Simulation summary

interstitial H near the interface of SiO₂ on Si₀.₅Ge₀.₅(001) strained to Si, 8.6 Å inside Si₀.₅Ge₀.₅ from interface 1, neighbours 1 Ge + 1 Si (charge +1) and 1 Si (charge -1) by HISS (remark: one site in one model; includes a wider rearrangement of the stack; the same calculation in HSE06 missed its lab check) -> (+1/-1) charge transition level above the VBM of Si₀.₅Ge₀.₅ 0.49 eV